DFT results

Within DFT-HSE06, BiInO3 (bismuth indium oxide) in Pnma, No. 62 is found to have a theoretical direct band gap of 3.26 eV. Ag2OsO6 (silver osmium oxide) in P4_2/mnm, No. 136 was studied in DFT-PBEsol, where its mass density equals 7.78 g/cm^3, its signed distance to the hull of all other phases (positive above) equals 143 meV atom⁻¹ and its D(EF) equals 0.55 per eV per atom. CsRb2K(TeO3)2 in P-3 was studied in r2SCAN+rVV10, where its magnetic moment equals 0.00 μ_B/atom. Within DFT-r2SCAN, Li7Ta11N16 (lithium tantalum nitride) in P2/m, No. 10 is found to have an elastic shear modulus of 157 GPa and a Young's modulus (Y) of 377 GPa. Within DFT-r2SCAN, intermetallic LiTa3Os4(114) in I4/mmm, No. 139 is found to have a WF of 4.78 eV. intermetallic LiAu14Zn10In3 in P6_3/mmc, No. 194 was studied in DFT-r2SCAN, where its formation enthalpy equals -0.26 eV atom⁻¹. Within DFT-r2SCAN, VCrSnSb (vanadium chromium tin antimonide) in P3m1, No. 156 is found to have a site magnetic moment (max.) of 3.34 Bohr magnetons, a μ_0M_s of 0.00 T, an abs(P(EF)) of 0.00 % and an energy gain of the FM state over the most stable alternative spin configuration of -59 meV per magnetic atom. Within DFT-r2SCAN, HgZnSi2As4 in I-4, No. 82 is found to have a mass density of 5.68 g/cm^3, a signed distance to the hull of all other phases (positive above) of 28 meV atom⁻¹ and an E_coh per atom of 3.00 eV atom⁻¹.